Simulation summary

[r²SCAN+rVV10] triclinic KC4O3SF9 in P-1, no. 2: bulk interlayer spacing = 16.52 Å, minimum interlayer atom–atom distance = 2.83 Å
[r²SCAN] orthorhombic intermetallic LaCoAl4 in Pmma, no. 51, (001) facet, terminated by La over 2 Al: WF = 3.05 eV
[RPA+ on HSE06's orbitals] Al2O3 (aluminum(III) oxide), migration of the N_O–V_O pair, corundum, charge state +1 (remark: this method missed its lab check): three-dimensional diffusion barrier = 2.76 eV
[r²SCAN with HSE06 band edges] NaBH4 in P42/nmc, Ge on B's site: (+1/-1) CTL above the VBM = 5.05 eV, (+1/-1) CTL below the CBM = 2.57 eV